First-principles data

## Cu2CdSnSeTe3 (space group Ama2)
PET-OMat-S (machine-learned potential) results
energy of formation: -0.3 eV per atom

## La2YSbAs (space group Pmc21)
PET-MAD-S 1.6 (machine-learned potential) results
lowest optical phonon at the zone centre (negative if imaginary): 67.07 cm⁻¹

## Mo4S2Te3Se3 (space group Pm)
r2SCAN+rVV10 results
volume: 22 Å³ per atom

## PbPt5P (space group P4/mmm), +2.4% biaxial strain in the (110) plane, other dimensions held
HSE06 hybrid DFT results
calculated band gap: 0.0 eV

## Ru6MoCr (space group P-6m2), +1% uniaxial strain along [11-20]
r2SCAN meta-GGA results
calculated band gap: 0.0 eV

## Bi2Zn2TlRb (space group P-3m1)
HSE06 hybrid DFT results
remark: doubtful: it includes the strain energy of another functional's geometry
energy of formation: -0.2 eV per atom

## NbIn3O7 (space group C2221)
r2SCAN meta-GGA results
remark: doubtful: it includes the strain energy of another functional's geometry
energy of formation: -2.1 eV per atom

## SrMoS4 (space group I41/amd), +4.5% biaxial strain in the (001) plane, other dimensions held
M06-SX results
calculated band gap: 2.3 eV